Y2SeS2 [Fddd, No. 70], start: r²SCAN
functional: G0W0 from r2SCAN
least direct gap by G0W0 from r2SCAN: 3.00 eV
excess of the least direct gap over the band gap by G0W0 from r2SCAN: 0.04 eV

AgPbSeF [Cmme, No. 67]
functional: r2SCAN+rVV10
net moment: 0.0 μB/atom

TiSiO4 [I41/amd]
functional: r2SCAN
bulk modulus: 248 GPa

AgMnTeO6 [C2, No. 5]
functional: PBE
energy of formation: -1.0 eV/atom

FeVF8 [P21, No. 4]
functional: PBE+U
density: 2.73 g/cm³

LiAgF4 [C2/m]
functional: AFQMC on cohesion (against r2SCAN)
correction by AFQMC to the cohesive energy: -0.16 eV per atom

CaIrIn2 [Cmcm, No. 63]
functional: r2SCAN
calculated band gap: 0.0 eV

CsLiMnSe2 [I-4m2, No. 119]
functional: r2SCAN+rVV10
volume: 26 Å³/atom

CaZrCoSi [P4/nmm, No. 129]
functional: PBE
energy of formation: -0.6 eV/atom

TlMnO(OH)3 [P-1, No. 2]
functional: r2SCAN+U+rVV10
density: 5.42 g/cm³
energy above competing phases: 10 meV/atom

LuO(OH) [P63mc, No. 186]
functional: r2SCAN+D4
calculated least direct gap: 4.75 eV

SiHF3 [C2/m, No. 12]
functional: r2SCAN+D4
energy of formation: -2.5 eV/atom

RuOF2 [C2221]
functional: r2SCAN
volume: 11 Å³/atom

BaPb2WO6 [P21/m, No. 11]
functional: r2SCAN
bulk modulus: 23 GPa

Li2YGe [Fm-3m]
functional: r2SCAN
volume: 17 Å³/atom

GdPtZn2 [I4/mmm, No. 139]
functional: r2SCAN
shear modulus: 24 GPa
Young's modulus: 66 GPa

Ag5Pb2O6 [P-1]
functional: r2SCAN
net moment: 0.0 μB/atom

IO2 [Fdd2, No. 43]
functional: r2SCAN+D4
energy of formation: -0.1 eV/atom

AuIrF6 [P-1, No. 2]
functional: r2SCAN
volume: 14 Å³/atom

KAuS2 [C2/c]
functional: HSEsol
volume: 28 Å³/atom

Li2EuIn2Ge2 [R-3m, No. 166]
functional: r2SCAN+rVV10
remark: the magnetic order is undecided
largest atomic moment: 6.87 μB
magnetisation: 0.00 T
size of the spin polarisation at Fermi level: 0.0 %
lead of parallel spins over the best other order: -4 meV per magnetic atom

Cs6PtSeI2 [P4mm]
functional: r2SCAN+rVV10
remark: the crystal is unstable
energy to give off solid I: 3.33 eV per I atom

Rb2CoVS4 [Fddd, No. 70]
functional: r2SCAN+rVV10
energy of formation: -1.2 eV/atom

SrMnN [P42/mmc, No. 131]
functional: r2SCAN
density: 4.66 g/cm³
cohesive energy: 3.94 eV/atom
states at Fermi level: 0.119 per eV per atom

TlCdClF2 [P4mm, No. 99]
functional: rev-vdW-DF2
step in the vacuum level across a free layer: 4.81 eV
depth of a free layer's lowest empty level below the vacuum's: 4.53 eV

La2NiAlO6 [C2/m]
functional: r2SCAN+U
density: 6.80 g/cm³
energy above competing phases: 40 meV/atom

Fr4SnPo2Se [Cmc21, No. 36]
functional: r2SCAN+rVV10
net moment: 0.0 μB/atom

K4FeO3 [R3, No. 146]
functional: r2SCAN+rVV10
net moment: 0.5 μB/atom

LiMgB [P63/mmc, No. 194]
functional: r2SCAN
volume: 15 Å³/atom

LiMn4Ga8 [I4/mmm]
functional: r2SCAN
energy of formation: -0.2 eV/atom

Sr2PbS3 [P-3m1, No. 164]
functional: HSE06
calculated least direct gap: 2.77 eV

hexagonal Na3P [P63/mmc, No. 194], start: r²SCAN
functional: GW (G0W0 from r2SCAN)
calculated band gap: 1.6 eV